Calculated properties

## AgCu4(AsO4)3 in C2/c, monoclinic
r2SCAN+U results
energy above the convex hull: 0.0 meV/atom
theoretical density: 5.34 g/cm³